Simulation summary

[HSE06] AlN6Sc5 (#47): calculated band gap = 1.2 eV
[AM05] MgGeSb2 (I-42d): atomic volume = 32 Å3/atom